Computed values

## interfacial Ta at coincident Cu(111)/3C-SiC(-1-1-1) (C-terminated), 0.72 nm² of interface per solute atom, surface cell ratio 13:9, relative rotation 13.9°, residual SiC strain -1.4% / -1.4%
r²SCAN results
remark: not checked against measurements; an idealized interface, with no sites tried inside the SiC
segregation energy from a substitutional site in bulk Cu (negative if bound) (most stable site): -1.64 eV

## bare NiO(100), reaction Ni* + B(CH3)3(g) → [1 B in Ni's place, with 1 CH3 adsorbed]* + Ni(CH3)2(g) at a top Ni atom (originally bonded to 5 O), 1.38 nm² cell
RPBE//r2SCAN+rVV10 results
remark: not checked against measurements; another spin state is close in energy
reaction energy of the conversion: 1.17 eV

## wurtzite Al0.67Sc0.33N(0001) film sandwiched between two Mo(110) electrodes under short-circuit boundary conditions, 8 cation planes thick, ordered alloy with zigzag chains of the rarer cation, bcc Mo strained to fit the film, abrupt single-domain model, with Hf in place of all the outermost cations at its top interface, polarized toward the top interface
TASK on r2SCAN+rVV10 geometries results
remark: not checked against measurements
shift of the top interface's electron barrier from the stoichiometric interface's: -0.39 eV

## zirconium orthosilicate [#141], La incorporated on the Zr sublattice neighboring N incorporated on the O sublattice, charge 0, spin 1, about Cs symmetry, nucleus: La with 7 O at 2.30 to 2.47 Å and 1 N at 2.67 Å, part of the defect, 2.67 Å from the atom with the most spin
PBEsol on HSE06 geometries results
remark: the ground state is unsure; the isotropic part lacks core polarization
isotropic ¹³⁹La hyperfine coupling a: 2.28 MHz
axial ¹³⁹La hyperfine coupling b (A∥ = a + 2b): 20.5 MHz

## gallium(III) nitride [#186], substitutional F on the N site at a pure-edge threading dislocation (b = a), Burgers vector 1/3⟨11-20⟩, line along [0001], glide plane (1-100), core structure: 8 ring, one defect per 10.4 Å of line
r²SCAN results
distance from F to its nearest atom (at the core, charge 0): 1.90 Å
Löwdin charge of F (at the core, charge 0): -0.40 e
distance of its best site from the core's centre (charge 0): 0.5 Å
excess Voronoi volume of its best site in the clean core (charge 0): 4.4 %

## polar orthorhombic hafnia [#29], C incorporated on the O sublattice neighboring F incorporated on the O sublattice, S = 1/2 center of charge +2 and roughly C1 symmetry, on one O site coordinated by 3 Hf at 2.10 Å on average and another by 3 Hf at 2.10 Å on average
r2SCAN on HSE06 geometries results
remark: the electron may be partly the host's own
net spin on all the C atoms: 0.62 electrons
net spin on all the F atoms: 0.02 electrons
net spin on all the Hf atoms: 0.13 electrons
net spin on all the O atoms: 0.23 electrons

## NH3 adsorbed on Al-terminated Ni2Al3(10-11)
detailed balance with unit sticking on rev-vdW-DF2 results
remark: this method missed its lab check on binding energies
log10 of the desorption rate constant in s⁻¹ (200 °C): 4.2
log10 of the desorption rate constant in s⁻¹ (300 °C): 6.1
log10 of the desorption rate constant in s⁻¹ (400 °C): 7.4

## gallium antimonide [#216], Fe substituting for Ga at the Sb core of a 30° Shockley partial, Burgers vector 1/6⟨112⟩, line along ⟨110⟩, glide plane (111), core structure: glide set, with its core atoms paired along the line, one defect per 17.3 Å of line
r²SCAN results
distance from Fe to its nearest atom (at the core, charge -1): 2.63 Å
Löwdin charge of Fe (at the core, charge -1): 0.86 e
Hirshfeld moment of Fe (at the core, charge -1): 3.34 μB
distance of its best site from the core's centre (charge -1): 2.3 Å
excess Voronoi volume of its best site in the clean core (charge -1): 7.0 %